DFT results

compound; symmetry; case; functional; remark; valence band maximum below the vacuum level [eV]; experimental value
SnSSe; Imma; (110) surface, 10.6 Å film; r2SCAN meta-GGA; -; 6.05; -
(11-20)-oriented Ga₄AlAs₅ surface; Cm; 6.0 Å slab; DFT-LDA; -; 5.25; -
Ga₂SeTe; -; sheet; PW91; doubtful; 5.34; -
(0001)-oriented rhombohedral In₂O₃ surface; -; 9.7 Å slab; r2SCAN+D4; -; 6.54; In2O3 (Ia-3): ionisation energy = 8.15 eV